Task: estimate the MACE-MPA-0 (machine-learned potential) result for BaCaAg4Sn4 (#65).
Answer: highest zone-centre vibration of the computed cell 163.9 cm⁻¹ and energy of mixing from BaAg2Sn2 and CaAg2Sn2 in the I4/mmm structure 9.619 meV/atom

Task: estimate the HSE06 result for Cu4Zn2Si2Se5S3 (#1).
Answer: highest zone-centre vibration of the computed cell 497.0 cm⁻¹ and energy of mixing from Cu2ZnSiS4 and Cu2ZnSiSe4 in the Pmn21 structure 1.754 meV/atom

Q: What does SevenNet-l3i5 (machine-learned potential) give for HgCdSTe (#156)?
A: The highest zone-centre vibration of the computed cell is 222.1 cm⁻¹.

Task: estimate the r2SCAN result for BaAlBSnO6 (#146).
Answer: highest zone-centre vibration of the computed cell 1118 cm⁻¹

Task: estimate the PET-MAD-S 1.6 (machine-learned potential) result for Pd3Mg (#166).
Answer: highest zone-centre vibration of the computed cell 258.9 cm⁻¹

Q: What does r²SCAN+D3(BJ) give for MgAl2F8 (C2/m) (remark: doubtful)?
A: The highest zone-centre vibration of the computed cell is 856.3 cm⁻¹.

Q: What does PET-MAD-S 1.6+D3(BJ) (machine-learned potential) give for CsRb2GaF6 (#2)?
A: The highest zone-centre vibration of the computed cell is 518.5 cm⁻¹ and the energy of mixing from Rb3GaF6 and Cs3GaF6 in the P-1 structure is 24.79 meV/atom.

Q: What does r2SCAN give for K2PtSeS (#15)?
A: The highest zone-centre vibration of the computed cell is 311.4 cm⁻¹ and the energy of mixing from K2PtSe2 and K2PtS2 in the Immm structure is 7.677 meV/atom.

Q: What does PET-OMAD-S (machine-learned potential) give for In3NPSb (#8)?
A: The highest zone-centre vibration of the computed cell is 472.1 cm⁻¹.

Task: estimate the HSE06 result for Li4Zn4As3P (#8).
Answer: highest zone-centre vibration of the computed cell 329.0 cm⁻¹ and energy of mixing from LiZnAs and LiZnP in the P63mc structure 3.038 meV/atom

Q: What does HSE06 give for FeCoSn4 (#97) (remark: doubtful)?
A: The highest zone-centre vibration of the computed cell is 185.9 cm⁻¹ and the energy of mixing from FeSn2 and CoSn2 in the I4/mcm structure is -81.71 meV/atom.

Q: What does PBEsol give for Mn2As3P5 (P1)?
A: The highest zone-centre vibration of the computed cell is 472.0 cm⁻¹ and the energy of mixing from MnP4 and MnAs4 in the P-1 structure is 51.16 meV/atom.